Task: estimate the BEEF-vdW result for a neutral Fe vacancy in Mg2FePd9 (P4/mmm) (48-atom cell).
Answer: DOS near EF (about ±0.4 eV) 0.910 states/eV per atom, spin polarization near the Fermi level -15.93 %, total spin moment ms of the cell 13.37 Bohr magnetons and highest spin moment of any atom 3.238 Bohr magnetons

Q: What does MACE-MPA-0 (machine-learned potential) give for a neutral Zr vacancy (15-fold site) in Zr10FeSb5 (C2) (32-atom cell, from the pure elements)?
A: The formation energy E_f is 2.0 eV.

Q: What does rMGGAC give for NbSn2S6 (No. 148)?
A: The DOS near EF (about ±0.2 eV) is 0.257 states/eV per atom.

Q: What does hybrid DFT (HSE06) give for Ge-site Cl (ClGe) in cubic magnesium germanide (1-in-16 replacement)?
A: The substitutional energy is 0.6 eV.